Computed values

ωB97M-V//r2SCAN+rVV10 gives the reaction Ga* + F* + Hhfac(g) → Ga(hfac)* + HF(g) at a top Ga atom (originally bonded to 3 N and 3 F) on GaN(0001), with three F for every four top Ga atoms (1.40 nm² cell) (remark: not checked against measurements; the polar slab has an unscreened field) a reaction energy of ligand uptake of -1.50 eV.